Computed values

At the r2SCAN+rVV10 level, the reaction WF6 → WF5* + F* at a full inhibitor layer of acetic acid (bound by AcOH + OH* → C2H3O2* + H2O; 3.4 per nm²) on a-SiO2 with a surface OH coverage of 4.1 per nm² (slab cell with a surface area of 1.45 nm²) (remark: not checked against measurements; one patch of a glass that a learned potential made; other bonds change too; the slab has a lower form) shows a reaction energy (from the separated reactants to the adsorbed products) of -0.21 eV.
At the optB88-vdW//r2SCAN+rVV10 level, the reaction Ru(C6H6)(chd) → Ru(chd)* + C6H6* (Ru(C6H6)(chd) = (benzene)(1,3-cyclohexadiene)ruthenium) at a full inhibitor layer of aniline (bound by aniline → C6H6N* + ½ H2; 1.9 per nm²) on bare (0001) face of ruthenium (slab cell with a surface area of 1.57 nm²) (remark: not checked against measurements; a spectator ligand has slipped on or left its metal; the inhibitors move aside, over an unknown barrier) shows a reaction energy (from the separated reactants to the adsorbed products) of -1.01 eV.
At the HSE06-D3(BJ)//r2SCAN+rVV10 level, the etch step (*N)2SiF2 + HF(g) + H2O(g) → (*N)SiF3 + *NH + H2O(g) (HF breaking the Si-N back bond, with H2O as the proton's relay; once the site has reacted with 1 HF) on non-crystalline Si3N4 with areal densities of 4.3 fluorine atoms/nm² and 4.3 NH groups/nm² (Si center, neighbors before reaction F (1.58 Å), F (1.58 Å), N (1.72 Å) and N (1.74 Å), scission of the 1.72 Å bond, 1.16 nm² cell) (remark: not checked against measurements; its edge-sharing tetrahedra may be unusually reactive; one patch of a glass that a learned potential made; one site of one small amorphous model; the surface is metastable, as it has a lower form) shows a reaction energy (from the separated reactants to the separated products) of -0.93 eV and a reaction energy (from the separated reactants to the adsorbed products, before desorption) of -1.38 eV.
According to r2SCAN+rVV10, the reaction O-H* + HfCl4 → O-HfCl3* + HCl at a full inhibitor layer of (dimethylamino)trimethylsilane (bound by SiMe3(NMe2) + H* → SiC3H9* + C2H7N; 3.4 per nm²), less one molecule per cell, on a-InGaZnO4 with a surface OH coverage of 6.9 per nm² (slab cell with a surface area of 1.16 nm²) (remark: not checked against measurements; one patch of a glass that a learned potential made; the slab has a lower form) has a reaction energy (from the separated reactants to the separated products) of -0.14 eV.